Formula & Case & Theory & Remark & Result \\
\hline
non-crystalline In–Ga–Zn oxide with [In]:[Ga]:[Zn] = 1:3:2 & In atom (bonded to 6 O; 3.04 Å from the defect) at interstitial H (charge -1; as H on metal; nearest metals Zn at 1.6 Å, Ga at 2.2 Å, Zn at 2.7 Å, Ga at 2.9 Å and In at 3.0 Å) & LAK on r²SCAN geometries & such values missed their lab check, which had only other elements; a learned potential made the glass; usually not the lowest form at this charge & quadrupole coupling C_Q of ¹¹⁵In 185 MHz \\
non-crystalline In–Ga–Zn oxide with [In]:[Ga]:[Zn] = 2:1:3 & In atom (bonded to 5 O; 3.92 Å from the defect) at an O vacancy (charge 0; the missing O was bonded to 1 In, 2 Ga and 1 Zn; nearest metals Ga at 1.5 Å, In at 1.9 Å, Zn at 2.0 Å, Ga at 2.4 Å and In at 3.2 Å) & DFT (r2SCAN) & such values missed their lab check, which had only other elements; a learned potential made the glass & quadrupole coupling C_Q of ¹¹⁵In 297 MHz; field-gradient asymmetry η 0.69 \\
a-InGaZnO4 (cooling rate 270 K/ps) & In atom (bonded to 5 O at 2.04 to 2.25 Å), defect-free, melt-quenched sample 6 & LAK on r²SCAN geometries & such values missed their lab check, which had only other elements; a learned potential made the glass & quadrupole coupling C_Q of ¹¹⁵In 210 MHz \\
non-crystalline In–Ga–Zn oxide with [In]:[Ga]:[Zn] = 4:1:1 & In atom (bonded to 5 O; to 6 O without the defect; 2.35 Å from the defect) at an O vacancy (charge 0; the missing O was bonded to 4 In; nearest metals In at 1.7 Å, In at 1.9 Å, In at 2.4 Å, In at 2.7 Å and In at 3.5 Å) & DFT (r2SCAN) & such values missed their lab check, which had only other elements; a learned potential made the glass & quadrupole coupling C_Q of ¹¹⁵In -121 MHz; field-gradient asymmetry η 0.74 \\
non-crystalline In–Ga–Zn oxide with [In]:[Ga]:[Zn] = 3:1:1 & In atom (bonded to 6 O at 2.12 to 2.35 Å), defect-free, melt-quenched sample 2 & r²SCAN with semicore states & such values missed their lab check, which had only other elements; a learned potential made the glass & quadrupole coupling C_Q of ¹¹⁵In 182 MHz \\
a-InZnO (In:Zn = 1:3) & In atom (bonded to 5 O; 3.96 Å from the defect) at interstitial H (charge -1; as H on metal; nearest metals Zn at 1.6 Å, Zn at 1.9 Å, In at 2.7 Å, Zn at 2.9 Å and Zn at 2.9 Å) & DFT (r2SCAN) & such values missed their lab check, which had only other elements; a learned potential made the glass; usually not the lowest form at this charge; includes a lasting rearrangement of the glass & quadrupole coupling C_Q of ¹¹⁵In -117 MHz; field-gradient asymmetry η 0.53 \\
non-crystalline In–Ga–Zn oxide with [In]:[Ga]:[Zn] = 2:2:1 & In atom (bonded to 6 O; 3.84 Å from the defect) at interstitial H (charge +1; as a hydroxyl; nearest metals Ga at 2.3 Å, Ga at 2.4 Å, Ga at 2.6 Å, Zn at 2.7 Å and In at 2.7 Å) & HSE06 on r²SCAN geometries & such values missed their lab check, which had only other elements; a learned potential made the glass & quadrupole coupling C_Q of ¹¹⁵In 136 MHz \\
amorphous In-Ga-Zn oxide (In:Ga:Zn = 1:1:2) & In atom (bonded to 5 O; 2.49 Å from the defect) at interstitial H (charge +1; as a hydroxyl; nearest metals In at 2.5 Å, Zn at 2.5 Å, In at 2.7 Å, In at 2.7 Å and Zn at 2.7 Å) & DFT (r2SCAN) & such values missed their lab check, which had only other elements; a learned potential made the glass & quadrupole coupling C_Q of ¹¹⁵In 206 MHz; field-gradient asymmetry η 0.69 \\